First-principles data

1. VMoN<sub>2</sub> (P6<sub>3</sub>/mmc): r2SCAN highest magnetic moment on any atom 1.74 μ_B, magnetisation μ<sub>0M</sub> 0.00 T, absolute spin polarisation at the Fermi level 0.00 %, energy change from FM to the most stable non-FM ordering -297 meV per magnetic atom
2. Er<sub>2</sub>Mn<sub>2</sub>Fe<sub>15</sub> (R-3m): r2SCAN (remark: 4f moments left out) highest magnetic moment on any atom 3.56 μ_B, magnetisation μ<sub>0M</sub> 1.98 T, absolute spin polarisation at the Fermi level 64 %, energy change from FM to the most stable non-FM ordering 46 meV per magnetic atom
3. CuAlN<sub>2</sub> (I-42d): r2SCAN+rVV10 highest magnetic moment on any atom 0.32 μ_B, magnetisation μ<sub>0M</sub> 0.00 T, energy change from FM to the most stable non-FM ordering -6 meV per magnetic atom
4. Ba<sub>2</sub>SrGe<sub>2</sub> (P2<sub>1</sub>/c): r2SCAN (remark: the magnetic order is undecided) highest magnetic moment on any atom 0.04 μ_B, magnetisation μ<sub>0M</sub> 0.01 T, absolute spin polarisation at the Fermi level 16 %